Calculated properties

| Formula | System | Method | Remark | Result |
|---|---|---|---|---|
| bare W(110) | reaction Mo(NMe2)4 → Mo(NMe2)3* + NMe2* (Mo(NMe2)4 = tetrakis(dimethylamido)molybdenum) at a full inhibitor layer of acetic acid (bound by AcOH → C2H3O2* + ½ H2; 7.4 per nm²), less one molecule per cell,, 1.48 nm² cell, gas at 10 Pa | transition-state theory on r2SCAN+rVV10 | not checked against measurements; from a constrained structure, not a true saddle; the inhibitors move aside, over an unknown barrier; with estimated vibrations | log10 of the prefactor of the reaction from the adsorbed state in s⁻¹ (250 °C) 8.6; log10 of the rate constant of the reaction from the adsorbed state in s⁻¹ (250 °C) -31.0 |
| a-SiO$_{2}$ slab with 4.1 surface OH per nm² | reaction BuCCH → C6H9* + H* (by C-H scission, opening one of the surface's Si-O bonds; BuCCH = 1-hexyne), 1.45 nm² supercell, gas pressure 10 Pa | transition-state theory on r2SCAN+rVV10 | this method missed its lab check on sticking probabilities; a higher saddle may lie on the way; one patch of a glass that a learned potential made; the slab has a lower form; with estimated vibrations | log10 of the prefactor of the reaction from the adsorbed state in s⁻¹ (250 °C) 11.5; log10 of the rate constant of the reaction from the adsorbed state in s⁻¹ (250 °C) -7.4 |
| a-Si$_{3}$N$_{4}$ with an areal density of 4.3 per nm² for NH$_{2}$ and 4.3 per nm² for NH | reaction [C2H3O2]* + HfCl4 → Cl* + [C2H3O2]HfCl3 at a full inhibitor layer of acetic acid (bound by AcOH + NH2* → C2H3O2* + NH3; 4.3 per nm²), 1.16 nm² supercell, gas pressure 10 Pa | transition-state theory on r2SCAN+rVV10 | not checked against measurements; its edge-sharing tetrahedra may be unusually reactive; one patch of a glass that a learned potential made; the slab has a lower form; with estimated vibrations | log10 of the prefactor of the reaction from the adsorbed state in s⁻¹ (250 °C) 13.1; log10 of the rate constant of the reaction from the adsorbed state in s⁻¹ (250 °C) -14.5 |
| bare Ru(0001) | reaction [C4H11O3P]* + Ru(tmm)(CO)3 → [C4H11O3P]Ru(tmm)(CO)2* + CO (Ru(tmm)(CO)3 = tricarbonyl(trimethylenemethane)ruthenium) at a full inhibitor layer of butylphosphonic acid (bound by BuPO3H2 → PC4H10O3* + ½ H2; 5.7 per nm²), less one molecule per cell,, 1.57 nm² cell, gas at 10 Pa | transition-state theory on r2SCAN+rVV10 | not checked against measurements; from a constrained structure, not a true saddle; the reference layer relaxed to a lower form; with estimated vibrations | log10 of the prefactor of the reaction from the adsorbed state in s⁻¹ (250 °C) 12.5; log10 of the rate constant of the reaction from the adsorbed state in s⁻¹ (250 °C) -28.2 |
| clean Mo(110) | reaction MoO2Cl2 → MoO2Cl* + Cl* at a full inhibitor layer of butylamine (bound by BuNH2 → C4H10N* + ½ H2; 5.9 per nm²), less one molecule per cell,, 1.54 nm² supercell, gas pressure 10 Pa | transition-state theory on r2SCAN+rVV10 | not checked against measurements; from a constrained structure, not a true saddle; the adsorbed precursor is ionized, so this holds only at about one per cell; the inhibitors move aside, over an unknown barrier; the rate leaves out the wait in a deeper state, so may be far too fast; the top may be a constrained point on the way into the layer; with estimated vibrations | log10 of the prefactor of the reaction from the adsorbed state in s⁻¹ (400 °C) 12.2; log10 of the rate constant of the reaction from the adsorbed state in s⁻¹ (400 °C) 3.4 |
| bare TiN(100) | reaction ethanedithiol → C2H5S2* + H* (by S-H scission, with the H going to the surface's N; ethanedithiol = 1,2-ethanedithiol), 1.16 nm² cell, gas at 10 Pa | transition-state theory on r2SCAN+rVV10 | this method missed its lab check on sticking probabilities; its electronic state is in doubt | log10 of the prefactor of the reaction from the adsorbed state in s⁻¹ (250 °C) 12.5; log10 of the rate constant of the reaction from the adsorbed state in s⁻¹ (250 °C) 11.8 |
| a-HfO$_{2}$ slab with 6.7 surface OH per nm² | reaction O-H* + Hf(MeCp)2Me2 → O-Hf(MeCp)2Me* + CH4 (Hf(MeCp)2Me2 = dimethylbis(methylcyclopentadienyl)hafnium) at a full inhibitor layer of aniline (bound by aniline + OH* → C6H6N* + H2O; 4.2 per nm²), 1.19 nm² supercell, gas pressure 10 Pa | transition-state theory on r2SCAN+rVV10 | not checked against measurements; crowded by its periodic images; from a constrained structure, not a true saddle; one patch of a glass that a learned potential made; with estimated vibrations | log10 of the prefactor of the reaction from the adsorbed state in s⁻¹ (250 °C) 11.3; log10 of the rate constant of the reaction from the adsorbed state in s⁻¹ (250 °C) -37.1 |
| clean Cu(111) | reaction Hf(NMe2)4 → Hf(NMe2)3* + NMe2* (Hf(NMe2)4 = tetrakis(dimethylamido)hafnium) at a full inhibitor layer of pivalic acid (bound by tBuCOOH → C5H9O2* + ½ H2; 3.4 per nm²), 1.48 nm² supercell, gas pressure 10 Pa | transition-state theory on r2SCAN+rVV10 | not checked against measurements; a higher saddle may lie on the way; an unconfirmed saddle; the inhibitors move aside, over an unknown barrier; with estimated vibrations | log10 of the prefactor of the reaction from the adsorbed state in s⁻¹ (250 °C) 9.9; log10 of the rate constant of the reaction from the adsorbed state in s⁻¹ (250 °C) -13.2 |
| a-Al$_{2}$O$_{3}$ slab with 7.2 surface OH per nm² | reaction [C2F3O2]* + MoO2Cl2 → Cl* + [C2F3O2]MoO2Cl* at a full inhibitor layer of CF3COOH (bound by CF3COOH + OH* → C2O2F3* + H2O; 3.6 per nm²), 1.11 nm² supercell, gas pressure 10 Pa | transition-state theory on r2SCAN+rVV10 | not checked against measurements; one patch of a glass that a learned potential made; the slab has a lower form; with estimated vibrations | log10 of the prefactor of the reaction from the adsorbed state in s⁻¹ (400 °C) 13.2; log10 of the rate constant of the reaction from the adsorbed state in s⁻¹ (400 °C) 1.9 |